Computed values

IrPtO₄ [P3̄m1, No. 164], neutral vacancy on the O sublattice (V_O) (next to 3 Ir), cell size N_atoms = 24
functional: PBE+D3(BJ)
average outward displacement of the defect's nearest neighbors: -0.143 angstrom
greatest distance moved by any host atom: 0.143 angstrom

fluorite-type CoSi2 [Fm-3m], neutral Si vacancy, 24-atom cell
functional: GGA-PBE
average outward displacement of the defect's nearest neighbors: -0.014 angstrom
greatest distance moved by any host atom: 0.014 angstrom